r2SCAN meta-GGA predicts that Mg2IrTcO6 (space group P21/c) (temperature: 300) (remark: without scattering by electrons or spins; metallic, and in good metals electrons carry most of the heat; the lattice part leaves out scattering by electrons, so may be too high) has a highest principal lattice thermal conductivity (LTC) at 300 K from an r2SCAN phonon BTE calculation of 4.47 W/(m K), an average LTC at 300 K excluding isotope scattering, from r2SCAN Boltzmann transport calculations of 3.88 W/(m K), a phononic thermal conductivity κ$_{ph}$ parallel to the crystallographic a axis at 300 K from the BTE at the r2SCAN level of 3.00 W/(m K), a r2SCAN lattice thermal conductivity κ$_{L}$ in the b direction at 300 K from the phonon Boltzmann equation of 4.14 W/(m K) and a κ$_{L}$,c(300 K) from DFT (r2SCAN) + phonon BTE of 4.08 W/(m K).
r2SCAN meta-GGA gives NiPt$_{3}$H$_{2}$ (nickel platinum hydride) (space group P-3m1, no. 164) a formation energy of -0.01 eV atom⁻¹.
r2SCAN meta-GGA gives ScSiO$_{2}$N (space group C2/m, no. 12) an electronic dielectric permittivity ε$_{el}$ (r2SCAN meta-GGA) of 4.29.
phonons alone in PBEsol, with the spins held in order, at 300 K gives FeNi$_{2}$ intermetallic (space group Immm, no. 71) a ρ$_{ph}$(300 K) of 2.19 μΩ cm and a mean free path of conduction electrons at 300 K limited by lattice vibrations alone of 65.8 nm.